First-principles data

formula	system	theory	remark	result
nitrogen substituting for oxygen near the interface of amorphous HfO2 on amorphous InGa3Zn2O8	0.6 Å into the a-InGa3Zn2O8 from interface 1	TASK	one site in one model; includes a wider rearrangement of the stack; the same calculation in HSE06 missed its lab check	(+3/+2) charge transition level above the VBM of amorphous InGa3Zn2O8 1.68 eV
nitrogen substituting for oxygen near the interface of amorphous Al2O3 on amorphous InGa3Zn2O8	0.2 Å into the a-InGa3Zn2O8 from interface 1	TASK	one site in one model; the glass itself may hold the carrier; includes a wider rearrangement of the stack; the same calculation in HSE06 missed its lab check	(+2/0) charge transition level above the VBM of amorphous InGa3Zn2O8 0.90 eV